First-principles data

At the r2SCAN level, Pd3As [I-4] shows a ρλ figure of merit along the worst transport axis of 34.4 ×10⁻¹⁶ Ω m². At the r2SCAN level, Ti6PdAs2 [P-62m, hexagonal] shows a number of electrons in occupied 4p states per As atom of 3.9 and an occupied As 4p band centre relative to EF of -4.14 eV.